Calculated properties

AlSb (aluminium antimonide) in F-43m, 1/6[11-2](111) slip, glide set, n = 2×10²⁰ cm⁻³ by r2SCAN → magnitude of the slip vector 2.522 angstrom
zircon-type hafnium orthosilicate, Si_Hf–V_O, charge +2, Cs symmetry, local vibrational mode: the 3rd highest of 5, mostly of atoms other than the defect's Si, in a phonon gap by HSE06 at r2SCAN's lattice (remark: its lab check passed, but had no case like this) → harmonic mode frequency ω at a supercell size of 96 sites 790 cm-1
Si-terminated C49-TiSi₂(021) (lattice parameters a < c < b) covered with atomic bromine, simulation cell of 1.36 nm² in the surface plane by RPBE//rev-vdW-DF2 (remark: not checked against measurements) → E_form per adsorbate (mean, 0.7 nm⁻², Br₂(g) reference) -1.60 eV, E_form per adsorbate (mean, 3.7 nm⁻², Br₂(g) reference) -1.49 eV, E_form per adsorbate (mean, 5.2 nm⁻², Br₂(g) reference) -1.48 eV, E_form per adsorbate (mean, 7.4 nm⁻², Br₂(g) reference) -1.37 eV
gas-phase electron-impact dissociative ionization As(OH) + e⁻ → As⁺ + OH + 2e⁻ by PBE0-D3(BJ)//ωB97X-D3(BJ) (remark: not checked against measurements; an atom's spin-orbit lowering may be too small) → thermochemical threshold Eth(0 K) 13.02 eV
gaseous BMe3(NMe3)⁺, doublet, cation of: trimethyl(trimethylamine)boron by ωB97X-D3(BJ) → Hirshfeld atomic charge of B 0.16 e, least positive methyl ligand charge (Hirshfeld) -0.01 e, most positive methyl ligand charge (Hirshfeld) 0.24 e, Hirshfeld charge on the trimethylamine ligand 0.61 e, Hirshfeld Nα − Nβ for the B atom 0.14, minimum Hirshfeld spin population on a single methyl ligand 0.07
a-Al₂O₃ slab with 7.2 surface OH per nm², dicarbonyl(methylcyclopentadienyl)(nitrosyl)molybdenum adsorbed on a full inhibitor layer of acetylacetone (enol) (bound by Hacac + OH* → C5H7O2* + H2O; 3.6 per nm²), lateral cell area: 1.11 nm² by optB88-vdW//r2SCAN+rVV10 (remark: not checked against measurements; one patch of a glass that a learned potential made; the slab has a lower form) → E_ads of the molecule (negative = bound) -0.78 eV
hydroxylated monoclinic ZrO2(-111), with 4.5 bridging OH per nm², reaction Ru(tmm)(CO)3 → Ru(tmm)(CO)2* + CO (Ru(tmm)(CO)3 = tricarbonyl(trimethylenemethane)ruthenium) at a full inhibitor layer of 3-hexyne (bound by hexyne + H* → C6H11*; 3.0 per nm²), 1.33 nm² cell, gas at 10 Pa by transition-state theory on ωB97M-V//r2SCAN+rVV10 (remark: not checked against measurements; from a constrained structure, not a true saddle; the final products' energy is unknown; with estimated vibrations) → log10 of the net turnover frequency in s⁻¹ at 150 °C, neglecting competing reactions -46.2, log10 of the net turnover frequency in s⁻¹ at 250 °C, neglecting competing reactions -37.5, log10 of the net turnover frequency in s⁻¹ at 350 °C, neglecting competing reactions -31.6
the reaction hfac* + CH3OH* → Hhfac* + CH3O* on Ir(111), Hhfac: hexafluoroacetylacetone (enol), hfac: hexafluoroacetylacetonate by r2SCAN+rVV10//rev-vdW-DF2 (remark: not checked against measurements) → ΔE_rxn (species adsorbed separately) 0.12 eV
Al(C₂H₅)Cl₂(ads) → Al(C₂H₅)Cl(ads) + Cl(ads) on NiAl(110) with mixed Al/Ni termination by harmonic transition-state theory on rev-vdW-DF2 (remark: this method missed its lab check on barriers; the saddle has no imaginary mode on a rigid slab) → log10(kf/s⁻¹) at 200 °C 8.8, log10(kf/s⁻¹) at 300 °C 9.5, log10(kf/s⁻¹) at 400 °C 10.0, log10 of the site-normalized backward rate constant in s⁻¹ at unit coverages, 300 °C 11.9, log10 of the reactive sticking probability at 300 °C 0.0
Cu₂O (111) surface, no adsorbates, reaction Cu* + Hhfac(g) → Cu vacancy holding 1 H + Cu(hfac)(g) at a top Cu atom (originally bonded to 1 O), lateral cell area of 1.24 nm² by RPBE//r2SCAN+rVV10 (remark: r2SCAN+rVV10 missed its lab check on which materials etch; its electronic state is in doubt) → total reaction energy per atom removed 0.89 eV
pair of neutral Co and Bi atoms in vacuum, ΔE = E_pair − ΣE_atom, lowest electronic state identified by scalar-relativistic LDA (remark: not checked against measurements; lacks spin-orbit coupling, which matters here) → pair potential V(r) at r = 1.6 Å 9.493 eV, pair potential V(r) at r = 1.8 Å 1.219 eV, pair potential V(r) at r = 2 Å -1.867 eV, pair potential V(r) at r = 2.2 Å -2.948 eV
clean (0001) surface of ruthenium in comparison with amorphous SiO₂ bearing 4.1 OH per square nanometer, initial uptake of (benzene)(1,3-cyclohexadiene)ruthenium after the inhibitor acetic acid (100 Pa; a full layer wherever it stays), 10 Pa precursor partial pressure by transition-state theory on r2SCAN+rVV10 (no better than guessing on published processes) (remark: this method missed its lab check on sticking probabilities; first steps on ideal surfaces, not a film's selectivity; one patch of a glass that a learned potential made; the limits are for a further step that takes 1 s or no time; the slab has a lower form; this approach missed its lab check on selectivity; uptake on Ru(0001) is rough; uptake on SiO2 may be too low) → lower limit of log_10[R_uptake(Ru(0001))/R_uptake(SiO₂)] at 250 °C -6.6, log10(uptake rate on Ru(0001) / uptake rate on SiO₂) at 250 °C, upper limit -4.7
α-cristobalite SiO₂(101) with a single-silanol density of 4.9 × 10^14 cm⁻², etch step (*CH2)(*O)2SiF + H(g) → (*O)2SiF• + *CH3 (H• breaking the Si-C back bond, from the C side; CH2 in place of one of the site's O neighbours), lateral cell area of 1.63 nm² by transition-state theory on HSE06-D3(BJ)//r2SCAN+rVV10 (remark: this method missed its lab check on barriers; semilocal DFT tends to lower or remove radicals' barriers) → log10 of the rate of passing over the activation barrier in s⁻¹ per available site, gas reactant at 1 Torr, 25 °C -18.5, log10 of the rate of passing over the activation barrier in s⁻¹ per available site, gas reactant at 1 Torr, 250 °C -8.4, log10 of the rate of passing over the activation barrier in s⁻¹ per available site, gas reactant at 1 Torr, 600 °C -3.0
Al₃Nb (niobium trialuminide) in I4/mmm, Alᵢ center, D0_22 structure by PBEsol + transition-state theory with r2SCAN vibrations (remark: the same calculation in r2SCAN missed its lab check on diffusion in compounds) → base-10 logarithm of the point-defect diffusivity (cm²/s) at 300 °C for migration within the basal plane -11.5
gas-phase reaction WO2Cl2 + NH3 → WO2Cl(NH2) + HCl by ωB97M(2)//PBE0-D3(BJ) (remark: not checked against measurements; the barrier from the reactants' complex may be much higher) → enthalpy of activation at 298 K (one step, relative to separated reactants) 62.7 kJ/mol
Pt(111) slab, initially bare, with Br surface coverage of 5.0 atoms per square nanometre, removal of one surface atom as PtBr4(g), lateral cell area of 0.80 nm² by RPBE//r2SCAN+rVV10 (remark: not checked against measurements; an upper bound; r2SCAN+rVV10's magnetism here may be an artefact) → ΔE_removal at the most favorable site found, with any ligands drawn from the surface 3.96 eV